Computed values

Formula & Case & Functional & Remark & Result \\
\hline
isolated slab with 6 metal-atom layers built from bulk P21/c ZrO₂ in the (-111) orientation & bare, doped with 1 Mg for Zr and 1 O vacancy per 44 Å² cell, dopants in the middle layers & r2SCAN+rVV10 & not checked against measurements & Mg dopant solution energy vs. rock-salt MgO taken in and monoclinic ZrO₂ expelled 2.099 eV per Mg; magnitude of the change in the vacuum-level step ΔE_vac due to doping 0.14 eV \\
isolated slab with 6 metal-atom layers built from bulk P21/c Hf₀.₅Zr₀.₅O₂ in the (001) orientation & Hf and Zr in alternate planes, 2×1 cell, bare, doped with 1 Mg for Hf and 1 O vacancy per 53 Å² cell, dopants in the middle layers & PBEsol on r2SCAN+rVV10 geometries & not checked against measurements & Mg dopant solution energy vs. rock-salt MgO taken in and monoclinic HfO₂ expelled 1.309 eV per Mg \\